{"compound": "EuFe₂Si₂ (europium iron silicide)", "space_group": "I4/mmm, tetragonal", "system": "La on the Eu site, substitution level 1/5", "method": "PET-OMat-S (machine-learned potential)", "substitution energy E_sub [eV]": -0.49}
{"compound": "ScNi2Al3", "space_group": "P63/mmc", "system": "Cu substituting for Ni, 1 in 16", "method": "DFT (r2SCAN)", "substitution energy E_sub [eV]": 0.89}
{"compound": "magnesium boron nitride (Mg₃BN₃)", "space_group": "P4/mmm, tetragonal", "system": "P on the B site, substitution level 1/8", "method": "DFT (LDA)", "remark": "doubtful: it includes the strain energy of another functional's geometry", "substitution energy E_sub [eV]": 1.77}
{"compound": "Ti5WCo4", "space_group": "P4/mmm", "method": "SevenNet-l3i5 (machine-learned potential)", "formation enthalpy [eV per atom]": -0.38}
{"compound": "Rh-Pd-Ni compound RhPd₄Ni₄", "space_group": "I4/mmm, tetragonal", "method": "MACE-MPA-0 (machine-learned potential)", "remark": "without LO-TO splitting", "highest phonon wavenumber at q = 0 (without LO–TO splitting) [cm⁻¹]": 216}
{"compound": "digallium pentatelluride (Ga₂Te₅)", "space_group": "C2/m, monoclinic", "system": "two-dimensional structure, thickness 1 layer", "method": "r2SCAN+D3(BJ)", "cleavage energy Ecl [J/m^2]": 0.30}
{"compound": "SrCu2O3", "space_group": "Cmmm", "system": "Rb substituting for Sr, 1 in 6", "method": "DFT (LDA)", "mean density of states in a window of roughly ±0.4 eV centred on EF [states/eV per atom]": 0.318}
{"compound": "niobium metal (Nb)", "space_group": "Fd-3m, cubic", "system": "(111) slab, 6.6 Å slab", "method": "PBEsol+DMFT", "largest long-lived d-shell local moment in the paramagnetic state [Bohr magnetons]": 0.110, "instantaneous d-shell moment (maximum over sites) [Bohr magnetons]": 1.771, "effective mass enhancement": 1.134}
{"compound": "Rh5Pt", "space_group": "P4/mmm", "system": "(110) surface, 5.7 Å film", "method": "DFT (r2SCAN)", "work function φ [eV]": 5.09}
{"compound": "GdCoSi3", "space_group": "I4mm", "method": "DFT (PBEsol)", "cell parameter a [angstrom]": 4.028, "unit-cell edge length c [angstrom]": 9.468, "theoretical density [g/cc]": 6.496, "average distance from each atom to its closest neighbor [angstrom]": 2.354, "shortest interatomic distance [angstrom]": 2.191}
{"compound": "PdTe₅ (palladium telluride)", "space_group": "P2/m, monoclinic", "system": "(100) slab, 15.3 Å slab", "method": "DFT (r2SCAN)", "average distance from each atom to its closest neighbor [angstrom]": 2.761, "slab thickness between the outermost nuclei [angstrom]": 13.65, "shortest interatomic distance [angstrom]": 2.669}
{"compound": "Ge₁₅C", "space_group": "P1, triclinic", "system": "neutral F interstitial, 32 atoms/cell", "method": "SG4", "mean density of states in a window of roughly ±0.4 eV centred on EF [states/eV per atom]": 0.148}